Simulation summary

| compound | system | theory | remark | result |
|---|---|---|---|---|
| otherwise H-covered Si(110) | band of the bend of SiH bonded to three Si (4 modes per cell) at the reacting site before the step SiH2Cl2(g) → SiH2Cl* + Cl* (at two bonded surface atoms (bare Ge and bare Ge)), 1.3 nm² cell | PBEsol | not checked against measurements | infrared intensity (per cell, field normal to the surface) 1.6 km/mol |
| Ge(100)-(2×1), with one H on each dimer atom | band of the rock of CH3 bonded to N (mixed with the rock of CH3 bonded to C; the lower in wavenumber of 2 such; 4 modes per cell) at the reacting site after the step Ge-H* + Hf(NEtMe)4 → Ge-Hf(NEtMe)3* + HNEtMe, 1.3 nm² cell | PBEsol | not checked against measurements; the product may have lower forms; rough, from few k-points | infrared intensity (per cell, summed over both in-plane directions) 11 km/mol |
| hydroxylated α-cristobalite SiO2(101) (single silanols, 4.9 OH/nm²) | band of the O-H stretch of weakly hydrogen-bonded OH bonded to Si (one mode per cell) at the reacting site before the step O-H* + Hf(NEtMe)4 → O-Hf(NEtMe)3* + HNEtMe, 1.6 nm² supercell | r2SCAN+rVV10 | not checked against measurements | infrared intensity (per cell, field normal to the surface) 18 km/mol |
| β-Si3N4(0001) with 6.0 NH2 and 6.0 NH per nm² | band of the symmetric Si-Cl stretch of Cl bonded to Si (mixed with the skeletal bend at Si bonded to C, two Cl and N; one mode per cell) at the reacting site after the step N-H* + Si(nPr)Cl3 → N-Si(nPr)Cl2* + HCl, 1.5 nm² cell | PBEsol | not checked against measurements; the product may have lower forms; less sure, as it couples to atoms that were held | infrared intensity (per cell, field normal to the surface) 15 km/mol |